monoclinic ZrO2 (space group P21/c), interstitial Cl by DD-RSH-CAM (remark: a lower state may be missing; a further charge may be stable; this method missed its lab check) → highest stable charge q 3 e, minimum stable charge q_min -1 e
ceria (CeO2) (space group Fm-3m), interstitial Cl (Cl_i) by DD-RSH-CAM (remark: a lower state may be missing; a further charge may be stable; this method missed its lab check) → highest stable charge q 5 e, minimum stable charge q_min -1 e
3R-molybdenum disulfide, interstitial Ta (Ta_i) by DD-RSH-CAM (remark: a lower state may be missing; a further charge may be stable; this method missed its lab check) → highest stable charge q 3 e, minimum stable charge q_min 0.00 e
AlSb (space group F-43m), interstitial B by r²SCAN+rVV10 with HSE06 band edges (remark: a lower state may be missing; the guest may have taken a host atom's site) → highest stable charge q 1 e
arsenic triselenide (As2Se3) (space group C2/m), Br atom occupying a Se lattice site (Br_Se), at the 4i position with 3 As nearest neighbours at 2.62 Å on average by DD-RSH-CAM (remark: this method missed its lab check) → highest stable charge q 1 e, minimum stable charge q_min -1 e
zinc-blende aluminum phosphide (space group F-43m), interstitial Ni (Ni_i) by HSE06 (remark: a lower state may be missing; a further charge may be stable; this method missed its lab check) → highest stable charge q 1 e, minimum stable charge q_min 0.00 e
zinc-blende CdS (space group F-43m), Sb on S's site by DD-RSH-CAM (remark: a further charge may be stable; this method missed its lab check) → highest stable charge q 5 e, minimum stable charge q_min -1 e
HZO (HfZrO4) (space group Cmmm), N atom occupying an O lattice site (N_O), Wyckoff 4g, CN = 1 (Hf) + 2 (Zr), ⟨d⟩ = 2.10 Å by r²SCAN with HSE06 band edges (remark: a further charge may be stable; this method missed its lab check) → highest stable charge q 5 e, minimum stable charge q_min -1 e
α-tin monoxide (space group P4/nmm), Ta atom occupying a Sn lattice site (Ta_Sn) by r²SCAN+rVV10 with HSE06 band edges (remark: a further charge may be stable; a charge may not be stable; this method missed its lab check) → highest stable charge q 2 e
argutite (germanium dioxide), interstitial N (N_i) by r²SCAN with HSE06 band edges (remark: a lower state may be missing) → highest stable charge q 1 e, minimum stable charge q_min -1 e
wurtzite beryllium oxide, interstitial H (H_i) by HSE06 → highest stable charge q 1 e, minimum stable charge q_min -1 e
zinc-blende silicon carbide, Sc atom occupying a C lattice site (Sc_C) by DD-RSH-CAM (remark: a charge may not be stable; this method missed its lab check) → highest stable charge q 4 e